DFT results

Ti3O13P3 (space group P21/m) was studied in the RPA on the spins' coupling (on r2SCAN+U's orbitals), where its E_AFM − EFM (RPA) equals -24 meV per magnetic atom.
Within r2SCAN, Ca2NbO4 (space group Pbam) is found to have an average volume per atom of 12.8 Å3/atom.
Within r2SCAN+U, MoVAlO7 (space group Pnma) is found to have a shear modulus of 41 GPa and an E-modulus of 106 GPa.
Within r2SCAN, BaLiBO3 (space group P21/c) is found to have a shear modulus of 35 GPa and an E-modulus of 91 GPa.